First-principles data

compound & space group & case & functional & remark & result \\
\hline
In$_4$PNSb$_2$ & Amm2 & - & r2SCAN meta-GGA & without LO-TO splitting & highest zone-center phonon frequency 417 cm⁻¹ \\
CsK2Rb2F5 & C2/m & -1% uniaxial strain along [001] & r2SCAN meta-GGA & without LO-TO splitting & highest zone-center phonon frequency 248 cm⁻¹ \\
TaAu$_5$ intermetallic & C2/m & - & PET-OMAD-S (machine-learned potential) & without LO-TO splitting & highest zone-center phonon frequency 161 cm⁻¹ \\
Lu$_3$AlO (lutetium aluminum oxide) & Pm$\bar{3}$m & - & OFR2 & - & volume 18.8 Å³ per atom \\
ordered MgS$_{0.5}$Se$_{0.5}$ & P$\bar{4}$m2 & - & DFT-LDA & - & calculated band gap 2.74 eV \\
Zn$_6$In$_2$N (zinc indium nitride) & Fm$\bar{3}$m & - & HSE06 hybrid DFT & - & calculated band gap 0.00 eV \\
ordered Mg$_{0.25}$Cd$_{0.75}$Se$_{0.75}$S$_{0.25}$ & R3m & - & r2SCAN meta-GGA & - & mean electron effective mass 0.15 electron masses \\
ordered In$_{0.25}$Al$_{0.75}$Te & P6$_3$mc & - & TASK & - & hole mass (harmonic mean over directions) 0.426 m_e \\
Nb$_6$C$_2$ON$_3$ & Cm & - & DFT (PBEsol) & - & lowest optical phonon at the zone centre (negative if imaginary) 182.7 cm⁻¹ \\
AsPS$_3$ & Pc & - & r2SCAN+D3(BJ)-ATM & - & mean electron effective mass 1.32 electron masses \\
RhCu$_2$Zn$_4$ intermetallic & I4/mmm & constrained to the RhPt$_2$Zn$_4$ lattice & DFT-LDA & - & density of states within about 0.2 eV of the Fermi level 0.314 states/eV per atom \\
RhPd$_2$In$_3$ intermetallic & P4/mmm & - & r2SCAN meta-GGA & - & density of states within about 0.2 eV of the Fermi level 0.428 states/eV per atom; Drude plasma energy (mean over directions) 6.191 eV; Drude plasma energy (in the basal plane) 6.267 eV; Drude plasma energy (along c) 6.037 eV; resistivity times mean free path, ρλ (mean over directions) 10.70 10⁻¹⁶ Ω m²; resistivity times mean free path, ρλ (in the basal plane) 9.985 10⁻¹⁶ Ω m² \\